Simulation summary

formula; symmetry; system; method; remark; result
ordered Al0.5Ga0.5N; P4/mmm; -; PBE; -; theoretical band gap 1.16 eV
Ta4HfNbC2N4; P3m1; -; BLYP; -; density of states within about 0.4 eV of the Fermi level 0.454 states/eV per atom
ScNbO4; P-4m2; -; PBE; doubtful; mean electron effective mass 0.64 m_e
ordered KCl0.5Br0.5; R-3m; -2% (0001) biaxial strain; LDA; -; theoretical band gap 4.26 eV
WVS2Te2; -; sheet, +3% biaxial strain in its plane; PBEsol; doubtful; work function 4.87 eV
Ti2RuCu; P4/mmm; -; MACE-MPA-0 (machine-learned potential); -; bulk modulus 144 GPa
Ga2CS; P3m1; -; LDA; -; "lowest optical phonon at the zone centre (negative if imaginary) 99.94 cm⁻¹; mean electronic relative permittivity 8.176; long-wavelength refractive index (mean over directions) 2.859"
ordered In0.5Ga0.5Se; R3m; +4.5% uniaxial deformation along [1-100], cell otherwise fixed; PET-OMAD-S+D3(BJ) (machine-learned potential); -; lowest optical phonon at the zone centre (negative if imaginary) 42.10 cm⁻¹
monoclinic CaC2-II; -; -; HSE06@PBE; -; theoretical band gap 3.29 eV
Cs2HgF4; I4/mmm; -; PBEsol; -; volume 22.1 Å³/atom
Bi5SbSe2Te7; P3m1; (0001) biaxial strain, ε∥ = +1%, ε⊥ = 0; HSE06@PBE; -; theoretical band gap 0.34 eV
ZrTi2VSi4; Pmmm; -; PBE; -; volume 15.1 Å³/atom